{"formula": "Zr2NbPt9", "sg": "P4/mmm", "case": "Zn substituting for Pt (site 2 of 4), 1 in 18", "xc": "r2SCAN+rVV10", "substitution energy E_sub [eV]": 1.8}
{"formula": "Ca2PdAu", "sg": "Fm-3m", "xc": "LDA", "remark": "doubtful: it includes the strain energy of another functional's geometry", "ΔEf [eV per atom]": -0.7}
{"formula": "ordered AlP0.5Sb0.5", "sg": "R-3m, #166", "xc": "LDA", "density of electronic states g(E) within roughly 0.4 eV on either side of the Fermi level [states/eV per atom]": 0.348}
{"formula": "Co2Ir2TiZn2Zr", "sg": "P-4m2, #115", "case": "Na replacing Zr (NaZr), 1/4 substitution", "xc": "r²SCAN", "cell length a [Å]": 4.259, "length of lattice vector c [Å]": 6.091, "mean dopant–neighbour distance over the 8 closest atoms [Å]": 2.669, "per-atom volume change ΔV/V0 [%]": -0.703}
{"formula": "CoNi4Pt4", "sg": "I4/mmm, #139", "case": "Ag replacing Ni (AgNi), 1/12 substitution", "xc": "r²SCAN", "cell length a [Å]": 8.016, "length of lattice vector c [Å]": 3.715, "mean dopant–neighbour distance over the 12 closest atoms [Å]": 2.704, "per-atom volume change ΔV/V0 [%]": 1.923}
{"formula": "Al4MgSr", "sg": "P6/mmm, #191", "xc": "HLE17", "density of electronic states g(E) within roughly 0.2 eV on either side of the Fermi level [states/eV per atom]": 0.482}
{"formula": "Ta8Sn", "sg": "I4/mmm", "xc": "HSE06", "calculated energy band gap [eV]": 0.0}
{"formula": "VAu6Cu", "sg": "Pmmm", "case": "neutral Au vacancy (site 2 of 4), 32-atom cell, from the pure elements", "xc": "N12", "remark": "doubtful: it includes the strain energy of another functional's geometry", "formation enthalpy [eV]": 0.9}
{"formula": "vacancy-ordered double perovskite Cl6Cs2Te", "case": "neutral Cl vacancy defect (VCl), 36-atom supercell, referenced to the pure elements", "xc": "PBEsol", "formation enthalpy [eV]": 2.0}
{"formula": "FrHgLiSe2", "sg": "I-4m2, #119", "xc": "HSE03", "calculated min. direct gap [eV]": 1.491}
{"formula": "MgPdGa", "case": "(10-10) film, about 8 Å thick (on the ordered crystal's own axes), with Y for the outermost Ga", "xc": "r²SCAN", "density of electronic states g(E) within roughly 0.2 eV on either side of the Fermi level [states/eV per atom]": 0.488}
{"formula": "Co3FeSi4Y2", "sg": "P-4m2, #115", "case": "neutral Co vacancy defect (VCo) (site 3 of 3), periodic cell with 40 atoms", "xc": "r2SCAN-L", "density of electronic states g(E) within roughly 0.4 eV on either side of the Fermi level [states/eV per atom]": 0.577}